Si2GeO6 [C2, No. 5], +1.6% biaxial strain in the (001) plane by DFT-r2SCAN → maximum first-shell Ge–neighbour separation r_max 1.738 angstrom, strain component in the direction normal to (001) -0.563 %
ordered GeSe0.75Te0.25 [Pm, No. 6], -3% biaxial strain in the (001) plane, other dimensions held by r²SCAN+rVV10 (remark: doubtful: two programs disagree under rev-vdW-DF2) → maximum first-shell Ge–neighbour separation r_max 2.783 angstrom
Ge7Si5 [Cm, No. 8], -1.2% biaxial strain in the (001) plane by DFT-PBEsol → maximum first-shell Ge–neighbour separation r_max 2.456 angstrom, strain component in the direction normal to (001) 0.778 %
ruthenium germanide (RuGe2) [Cmce, No. 64], +2% biaxial strain in the (001) plane by DFT-r2SCAN → maximum first-shell Ge–neighbour separation r_max 3.119 angstrom, strain component in the direction normal to (001) -2.671 %
ordered Si0.125Ge0.875 [Pmm2, No. 25], -1% biaxial strain in the (100) plane by DFT-PBE → maximum first-shell Ge–neighbour separation r_max 2.482 angstrom, strain component in the direction normal to (100) 0.293 %
ordered TiGe0.5Si1.5 [C222, No. 21] by DFT-PBE → maximum first-shell Ge–neighbour separation r_max 2.830 angstrom
ordered Si0.5Ge0.25Sn0.25 [Cm, No. 8], -2.4% uniaxial strain along [100] by DFT (LDA) → maximum first-shell Ge–neighbour separation r_max 2.602 angstrom, mean lateral strain ε_lat 0.617 %
Pb4C3Ge [Amm2], +2% uniaxial strain along [001] by DFT-PBEsol → maximum first-shell Ge–neighbour separation r_max 2.613 angstrom, mean lateral strain ε_lat -0.647 %